Simulation summary

r2SCAN+rVV10 gives the reaction O-H* + O-Sn(OH)3* → (O)2Sn(OH)2* + H2O (condensation; following O-H* + SnCl4 → O-SnCl3* + HCl and then O-SnCl3* + H2O → O-SnCl2(OH)* + HCl and then O-SnCl2(OH)* + H2O → O-SnCl(OH)2* + HCl and then O-SnCl(OH)2* + H2O → O-Sn(OH)3* + HCl; the grafted Sn is bonded to one O and one OH of the surface) on amorphous SiO2 with 4.1 OH per nm² (1.45 nm² cell) (remark: one patch of a glass that a learned potential made) a length of the newly formed Sn–O bond in the product of 1.95 Å.